Simulation summary

Calculations on an Os(Al) center in w-AlN (net spin 1 μB at charge 0 and 2 μB at charge -1) with r2SCAN yield a configuration coordinate displacement ΔQ for the 0/-1 transition of 1.07 amu^½ Å and a ΔR_max between charge states 0 and -1 of 0.11 Å.
Calculations on the Va(O)–Va(O) complex in θ-Al2O3 (charge +1, spin 1/2, on the O site with 3 Al at a mean 1.83 Å and the O site with 3 Al at a mean 1.79 Å, about C1 symmetry, nucleus: O with 3 Al at 1.76 to 1.84 Å, 3.47 Å from the atom with the most spin) with r²SCAN on HSE06 geometries (remark: this charge is never the stable one) yield a ¹⁷O C_Q of 4.10 MHz and a N↑ − N↓ in the atom's Voronoi cell of 0.024 electrons.
With harmonic transition-state theory on optB88-vdW//rev-vdW-DF2, we obtain for the reaction HCl* → Cl* + H* on Si-terminated PtSi(011) (axes b < a < c) precovered with 10.1 Si per nm² (1.58 nm² cell) (remark: the same calculation in rev-vdW-DF2 missed its lab check on clean surfaces' barriers) a log10 of the forward rate coefficient in s⁻¹ at 200 °C of 12.1, a log10 of the forward rate coefficient in s⁻¹ at 300 °C of 12.1, a log10 of the forward rate coefficient in s⁻¹ at 400 °C of 12.1, a common logarithm of the rate constant of the back reaction in s⁻¹ per site, at 300 °C and unit coverages of -1.1 and a log10 of the reaction probability per incident gas molecule at 300 °C of -0.1.
With ωB97M-V//r²SCAN+rVV10, we obtain for the etch step (*N)2(*NH)Si(NH2) + HF(g) + NH3(g) → (*N)(*NH)SiF(NH2) + *NH + NH3(g) (HF breaking the Si-N back bond (to *N), with NH3 as the proton's relay) on beta-Si3N4 (0001) surface bearing 6.0 NH2 and 6.0 NH per nm² (1.50 nm² cell) (remark: not checked against measurements; a better way to the gas may need less) an E_des of the gaseous product of 0.31 eV.